Calculated properties

Within optB88-vdW, an atomically thin sheet of N2O6Pd (P2_1/c) (thickness of 2 layers) is found to have an electron affinity of 5.6 eV.

Within PBEsol, a (11-20)-oriented surface of CsLaSTe (R3m) (8.9 Å thick film) is found to have an electron affinity of 2.2 eV.

Within r²SCAN+rVV10, an atomically thin sheet of GeInTe (R-3m) (1 layer thick) is found to have an electron affinity of 4.9 eV.

The (110) surface of SrV3O8 (C2/m) (9.3 Å film) was studied in r2SCAN, where its electron affinity equals 4.6 eV.

Within r²SCAN+D3(BJ)-ATM+SOC, an atomically thin sheet of S5SeSn3 (P31m) (1 layer thick) (remark: doubtful) is found to have an electron affinity of 5.0 eV.

Within r²SCAN+rVV10, a (100)-oriented surface of BaO3Pd (C2/m) (4.9 Å thick film) is found to have an electron affinity of 2.2 eV.

Within vdW-DF2, an atomically thin sheet of MoS2Se2W (P2/m) (thickness of 3 layers) (remark: doubtful) is found to have an electron affinity of 4.5 eV.

A (10-10)-oriented surface of PbSe (P6_3/mmc) (7.3 Å thick film) was studied in HSE12+SOC, where its electron affinity equals 4.2 eV. When PbSe (Fm-3m) is measured, the electron affinity is 4.2 eV.

Within HSE06, a (100)-oriented surface of AlIn2N3 (I-4m2) (10.1 Å thick film) is found to have an electron affinity of 4.2 eV.

A (101)-oriented surface of GeSY (P4/nmm) (6.9 Å thick film) was studied in LDA, where its electron affinity equals 4.4 eV.

A sheet of GeSb2Te4 (R3m) (1 layer) was studied in rev-vdW-DF2 (remark: doubtful), where its electron affinity equals 4.9 eV.

Within PBEsol, a (010)-oriented surface of AlNaSe2 (C2/c) (4.4 Å thick film) is found to have an electron affinity of 2.8 eV.